Calculated properties

orthorhombic TaNb₃Au₆ [Amm2]
functional: LDA
remark: doubtful: it includes the strain energy of another functional's geometry
energy of mixing from Nb2Au3 and Ta2Au3 in the I4/mmm structure: -1.475 meV/atom